Calculated properties

Task: estimate the r2SCAN+U result for CuPbTlSiO4 (space group P-1).
Answer: bulk modulus 24 GPa

Q: What does r2SCAN+rVV10 give for Hf3O2S4 (space group Pnnm)?
A: The bulk modulus is 96 GPa.

In the lab, MgS (Fm-3m) shows a bulk modulus of 78.9 GPa.
Task: estimate the r2SCAN+rVV10 result for MgS (space group P63/mmc).
Answer: bulk modulus 66 GPa

Q: What does r2SCAN+U give for magnesium nickel oxide (MgNiO3) (space group R-3)?
A: The bulk modulus is 187 GPa.

Q: What does r2SCAN give for lithium nickel phosphide (LiNi2P2) (space group I4/mmm)?
A: The bulk modulus is 132 GPa.

Task: estimate the r2SCAN result for Y5SrP2S4 (space group P6_3/mmc).
Answer: bulk modulus 85 GPa

Task: estimate the r2SCAN+rVV10 result for cadmium hafnium nitride (CdHfN2) (space group I-42d).
Answer: bulk modulus 142 GPa

Q: What does r2SCAN give for scandium zirconium carbide (ScZrC2) (space group R-3m)?
A: The bulk modulus is 191 GPa.

Task: estimate the r2SCAN result for half-Heusler IrTaGe.
Answer: bulk modulus 216 GPa

Task: estimate the r2SCAN+U result for nickel platinum oxide (Ni2PtO4) (space group Cmmm).
Answer: bulk modulus 141 GPa

Q: What does r2SCAN+rVV10 give for Sn2Cu3Si3P6 (space group I-43m)?
A: The bulk modulus is 86 GPa.

Q: What does r2SCAN+U give for barium lanthanum iron oxide (BaLaFeO4) (space group I4mm)?
A: The bulk modulus is 115 GPa.

Task: estimate the r2SCAN+rVV10 result for Rb2TiTe5 (space group I4/mcm).
Answer: bulk modulus 20 GPa

Task: estimate the r2SCAN+rVV10 result for magnesium vanadium sulfide (MgV2S4) (space group Pnnm).
Answer: bulk modulus 71 GPa

Task: estimate the PBEsol result for niobium subcarbide (space group P-3m1).
Answer: bulk modulus 232 GPa

Task: estimate the r2SCAN result for MgLi3GeP3 (space group C222_1).
Answer: bulk modulus 53 GPa

Task: estimate the r2SCAN result for TiV9W2Si4 (space group P-4m2).
Answer: bulk modulus 212 GPa

Q: What does r2SCAN give for double perovskite Ba2ScTaO6 (space group Fm-3m)?
A: The bulk modulus is 163 GPa.

Q: What does r2SCAN give for LuCoGe (space group P-62m)?
A: The bulk modulus is 107 GPa.

Q: What does r2SCAN give for lithium strontium aluminum antimonide (LiSrAlSb2) (space group P3m1)?
A: The bulk modulus is 40 GPa.

Task: estimate the r2SCAN result for Si4ON4 (space group Pmc2_1).
Answer: bulk modulus 186 GPa

Task: estimate the r2SCAN result for VTi2CrO5N (space group P1).
Answer: bulk modulus 222 GPa

Task: estimate the r2SCAN+rVV10 result for Cs2Cd4ZnSnSe8 (space group C2/c).
Answer: bulk modulus 32 GPa

Task: estimate the r2SCAN result for fluorite-type Ga2Au.
Answer: bulk modulus 87 GPa